DFT results

When the ligand transfer F* + AlCl(CH3)2 → Cl* + AlF(CH3)2, which hands Cl to a top Ga atom (originally bonded to 5 F; already with 1 Cl in place of as many F) on five-coordinate site of GaF₃(011̄2) (periodic surface cell, 2.01 nm² in area) is calculated with RPBE//r2SCAN+rVV10 (remark: not checked against measurements; other bonds change too; the ligand ends on another atom), the overall reaction energy, separated reactants to separated products is -0.62 eV.
We ran ωB97M-V//r2SCAN+rVV10 on the reaction O-H* + O-Hf(OtBu)3* → (O)2Hf(OtBu)2* + tBuOH (later ligand exchange; following O-H* + Hf(OtBu)4 → O-Hf(OtBu)3* + tBuOH; the grafted Hf is bonded to two O of the surface) on hydroxylated monoclinic HfO2(-111), with 2.3 terminal OH and 2.3 bridging OH per nm² (1.31 nm² cell) (remark: not checked against measurements) and found that its reaction energy to separated products at the most favorable site found is 1.99 eV.